Computed values

## R32 Ni3Se2(10-11) on Fm-3m GeTe(100)
r2SCAN+rVV10 with HSE06 band edges results
remark: this method failed a lab check: a barrier's change between two metals on one substrate
n-SBH: 0.11 eV
p-SBH: 0.17 eV

## Pnma BaCO3(101) on Cmc21 Ge2ON2(110)
r2SCAN+rVV10 with HSE06 band edges results
valence band offset ΔEv (positive if lower in the substrate): -0.15 eV
conduction band offset ΔEc (positive if lower in the substrate): 1.66 eV

## tetragonal AgAlSe₂(101) on top of tetragonal CuInSe₂(101), lattice match 4
r2SCAN+rVV10 results
work of separation: 0.58 J/m^2
minimum atom–atom separation across the interface: 2.38 Å
interfacial dipole shift: 0.19 eV

## Re(0001)/Al₂O₃(0001) (corundum type)
r2SCAN+rVV10 results
remark: this method failed a lab check: a work of adhesion's change between two substrates
work of separation: 1.16 J/m^2
adhesion energy Wad (capped at twice the metal's surface energy): 1.16 J/m^2
angle of contact: 130 deg

## Na(110) on YSi(010) (CrB structure)
r2SCAN+rVV10 results
work of separation: 0.72 J/m^2
adhesion energy Wad (capped at twice the metal's surface energy): 0.53 J/m^2
angle of contact: 0 deg
film–substrate separation: 2.85 Å

## Pm-3m KMgH3(110) on R-3c GaF3(10-14)
r2SCAN+rVV10 with HSE06 band edges results
valence band offset ΔEv (positive if lower in the substrate): 5.10 eV
conduction band offset ΔEc (positive if lower in the substrate): 0.95 eV

## orthorhombic Mo₂C(101) on top of rhombohedral RbTmO₂(0001)
r2SCAN+rVV10 results
remark: this method failed a lab check: work of separation
work of separation: 0.45 J/m^2

## trigonal BaMg₂Sb₂(0001) grown on trigonal SiO₂(011̄1)
r2SCAN+rVV10 with HSE06 band edges results
valence band offset ΔEv (positive if lower in the substrate): 4.64 eV
conduction band offset ΔEc (positive if lower in the substrate): -2.05 eV

## Pm-3m NiAl(110) on F-43m ScNiSb(110)
r2SCAN+rVV10 with HSE06 band edges results
remark: this method failed a lab check: a barrier's change between two metals on one substrate
n-SBH: 0.20 eV
p-SBH: 0.16 eV

## monolayer WSSe (S side down) on Td-MoTe2
r2SCAN+rVV10 with HSE06 band edges results
remark: this method failed a lab check: a barrier's change between two contacts, against spectra
n-SBH: 0.717 eV
p-SBH: 1.213 eV

## P-4m2 InGaSb2(100) [zincblende (110)] on P4/nmm SnO(001)
r2SCAN+rVV10 results
work of separation: 0.25 J/m^2
closest atomic contact across the interface: 3.55 Å
interface dipole potential step ΔV: 0.10 eV

## C2/m Hf2Te(001) on Pm-3m ZrRu(100)
r2SCAN+rVV10 results
work of separation: 2.67 J/m^2
closest atomic contact across the interface: 2.47 Å
contact potential across the interface: -0.61 eV

## PbHfO₃/PbZrₓTi₁₋ₓO₃ (x = 0.25) interface, (001) orientation, at the in-plane lattice constant of KNbO₃
a dielectric-dependent hybrid+SOC results
remark: this method failed a lab check: barrier for electrons
conduction band offset ΔEc (positive if lower in the first layer): -0.405 eV

## crystalline Ta₃Pt in contact with amorphous HfSiO₄, interfacial oxygen 4.5 nm⁻²
DFT-r2SCAN results
remark: a learned potential made the glass; this method failed its lab check
effective work function: 4.409 eV

## monolayer MoSi2N4 on Tl(0001)
r2SCAN+rVV10 with HSE06 band edges results
remark: this method failed a lab check: a barrier's change between two contacts, against spectra
n-SBH: 0.06 eV
p-SBH: 2.317 eV

## film of AuCu₃ on GaN(101̄0)
DFT-r2SCAN results
interfacial energy γ: 1.79 J/m^2

## tetragonal AgAlSe₂(101) on top of hexagonal YInO₃(101̄0)
r2SCAN+rVV10 results
work of separation: 1.00 J/m^2
closest atomic contact across the interface: 1.74 Å
interface dipole potential step ΔV: 1.81 eV

## Pm-3m CoGa(110) on F-43m InP(110)
r2SCAN+rVV10 with HSE06 band edges results
remark: this method failed a lab check: a barrier's change between two metals on one substrate
n-SBH: -0.04 eV
p-SBH: 1.42 eV

## amorphous Si₀.₈Sc₀.₂O₁.₆₃N₀.₁₈/WSe₂ monolayer gate stack
r2SCAN with hybrid band edges results
remark: a learned potential made the glass; this method failed its lab check
conduction band offset ΔEc (positive if lower in the semiconductor): 1.997 eV
valence band offset ΔEv (positive if lower in the insulator): 3.656 eV

## Rh(001) on AlN(10−10) (wurtzite structure)
r2SCAN+rVV10 results
film–substrate separation: 1.94 Å

## cubic SrHg(110) on top of orthorhombic AlGaN₂(100) [wurtzite (11-20)]
r2SCAN+rVV10 results
remark: this method failed a lab check: work of separation
work of separation: 1.33 J/m^2

## ordered Cd₀.₅Zn₀.₅Te (P4̄m2, No. 115)
DFT-r2SCAN results
remark: a coarse k-mesh leaves it low
ε∞: 7.5

## film of W₂B on GaAs(110)
r2SCAN with HSE06 band edges results
remark: this method failed its lab check
n-SBH: 0.45 eV
p-SBH: 0.78 eV

## I41/a CaWO4(001) on Pca21 ZrO2(100)
r2SCAN+rVV10 with HSE06 band edges results
valence band offset ΔEv (positive if lower in the substrate): -0.40 eV
conduction band offset ΔEc (positive if lower in the substrate): -0.32 eV